NbRu3O8 [Cmmm, no. 65] by SevenNet-l3i5 (machine-learned potential) -> formation energy -1.38 eV/atom
Mo3ReS4Se4 [P3m1] by PBE+D3(BJ) -> lattice constant a 3.199 Å, lattice constant c 24.70 Å, density 6.964 g/cm³, mean distance to the nearest neighbour 2.440 Å
potassium tantalate (KTaO3) [R3m, no. 160] by PET-OMat-S (machine-learned potential) -> highest zone-centre vibration of the computed cell 891.5 cm⁻¹
K2TaNbO6 [R3m], -2.25% biaxial strain in the (0001) plane by LDA -> volume 12.0 Å³/atom
ordered WSe0.5Te1.5 [P3m1, no. 156] by r2SCAN+rVV10 -> density 9.440 g/cm³, mean distance to the nearest neighbour 2.663 Å, lattice constant a 3.476 Å, lattice constant c 13.95 Å, mean distance from the W site to its 6 nearest neighbours 2.676 Å
Al3As2Sb [P3m1] by PBE -> volume 25.7 Å³/atom
FeCo2Pt [Pmm2, no. 25], +2.4% uniaxial deformation along [010], cell otherwise fixed by PET-OMat-S (machine-learned potential) -> energy relative to the unstrained cell 6.819 meV/atom, uniaxial stress, positive in tension 7.100 GPa
alpha-PbO2-type tin dioxide, biaxially strained by -2% in the (010) plane by PBEsol -> static dielectric constant 12.7; vs experiment: unstrained SnO2 (cassiterite, P42/mnm): static permittivity 14 (natural mineral grains)
ScGaZnO4 [R3m] by PBEsol -> mean electron effective mass 0.33 m_e
YPd2Si2 [I4/mmm], on the lattice of YNi2Si2 by PET-MAD-S 1.6 (machine-learned potential) -> bulk modulus 228 GPa
GeSb2STe3 [Imm2] by SevenNet-0 (machine-learned potential) (remark: without LO-TO splitting) -> highest zone-center phonon frequency 200 cm-1
ordered Si0.5Ge0.5O2 [P-4m2, no. 115] by PBE -> theoretical smallest direct gap 3.285 eV